PBEsol predicts that the band of the bend of OH bonded to Si (mixed with the Si-O stretch of OH bonded to Si; motion of the slab's own bonds; the higher in wavenumber of 2 such; 2 modes per cell) at the reacting site after the step Y-O-H* + HfCl4 → Y-O-HfCl3* + HCl (earlier: YCp3 binds at O-H and loses Cp as CpH, then H2O replaces the grafted group's Cp with OH, releasing CpH (twice)) on SiO2(101) (α-cristobalite, 4.9 single silanols/nm²) (supercell cross-section 1.6 nm²) (remark: such values missed their lab check in r2SCAN+rVV10; another conformer than in r2SCAN+rVV10; one OH had gained or lost an atom beforehand, which the equation doesn't show; the product may have lower forms) has an intensity-weighted centroid of the harmonic frequencies of 949 cm-1.